P63/mmc GaSe(0001) on R-3m GeSb2Te4(0001) | r2SCAN+rVV10 | work per unit area to separate the interface into two free surfaces: 0.226 J m-2 | shortest film–substrate distance: 3.76 angstrom | interface dipole Δ: -0.0201 eV
Ga3Y/ZrO2 stack | r2SCAN with HSE06 band edges (remark: a learned potential made the glass; doubtful) | hole injection barrier: 4.20 eV
NdHg(110) [Pm-3m]/In4Sn3O12(100) [P-1] | r2SCAN+rVV10 with HSE06 band edges (remark: this method failed a lab check: a barrier's change between two metals on one substrate; 4f levels left out) | electron injection barrier: -0.825 eV | hole injection barrier: 3.60 eV
Ca(111) [Fm-3m]/AlGaN2(010) [Pmc21] [wurtzite (10-10)], lattice match 2 | r2SCAN+rVV10 with HSE06 band edges (remark: this method failed a lab check: a barrier's change between two metals on one substrate) | electron injection barrier: 1.98 eV | hole injection barrier: 2.41 eV
P-4m2 CdZnTe2(001) [zincblende (100)] on Fd-3m Si(100), fit 2 | r2SCAN+rVV10 with HSE06 band edges | valence-band edge of CdZnTe2 above that of Si: -0.496 eV | conduction-band edge of CdZnTe2 above that of Si: -0.0820 eV
ML BiOBr/NbC(100) | r2SCAN+rVV10 with HSE06 band edges (remark: this method failed a lab check: a barrier's change between two contacts, against spectra) | electron injection barrier: -0.539 eV | hole injection barrier: 3.65 eV
LiCl(001) (rock salt type)/Ta(110) interface | r2SCAN+rVV10 (remark: this method failed a lab check: a work of adhesion's change between two substrates) | reversible work per unit area to separate the interface into two free surfaces: 0.460 J m-2 | adhesion energy Wad (capped at twice the metal's surface energy): 0.455 J m-2 | contact angle (CA): 147 deg
Al/CdSe(10-10) interface | r2SCAN with HSE06 band edges (remark: this method failed a lab check: a barrier's change between two contacts on one III–V crystal; this method failed a lab check: a barrier's change between two nitrides or other such compounds on Si or Ge) | electron injection barrier: 0.0449 eV | hole injection barrier: 1.37 eV; vs measured: Al on CdSe: Schottky barrier for electrons = 0.98 eV (evaporated film, capacitance measurements)
Ru(0001) [P63/mmc] deposited on AlAs(110) [F-43m], lattice match 3 | r2SCAN+rVV10 (remark: this method failed a lab check: work of separation) | work per unit area to separate the interface into two free surfaces: 2.66 J m-2
K/Cd2SeTe(001) interface | r²SCAN | interfacial energy: -1.90 J m-2
Sr3Al2P4 [C2/c] | r2SCAN+rVV10 | net spin moment: 0.00 μB per atom
hexagonal SnCu2Li [#194] | r²SCAN | r2SCAN-calculated adhesion work W_adh at the interface with MgO(001): 0.27 J m-2 | interfacial energy γ with the (001) surface of MgO calculated using the r2SCAN functional: 1.76 J m-2 | Wad/W_coh on MgO(001) (r2SCAN): 0.15
CaAg(001) [Cmcm] deposited on Mg2Ge(110) [Fm-3m], lattice match 3 | r2SCAN+rVV10 | shortest film–substrate distance: 2.65 angstrom | interface dipole Δ: -0.577 eV
Hf0.9Er0.1O1.95/GaN | r2SCAN with hybrid band edges (remark: a learned potential made the glass; this method failed a lab check: barrier for electrons; 4f levels left out) | conduction-band offset ΔEc (Hf0.9Er0.1O1.95 minus GaN): 1.82 eV
SiC2N4(110) [Pn-3m] deposited on SiGe(110) [F-43m] | r2SCAN+rVV10 | work per unit area to separate the interface into two free surfaces: 1.04 J m-2 | shortest film–substrate distance: 1.79 angstrom | interface dipole Δ: -0.345 eV
monolayer PbI2 stacked on monolayer Mo0.25W0.75Se2 | r2SCAN+rVV10 with HSE06 band edges (remark: this method failed a lab check: barrier for holes) | valence-band edge of Mo0.25W0.75Se2 above that of PbI2: 1.45 eV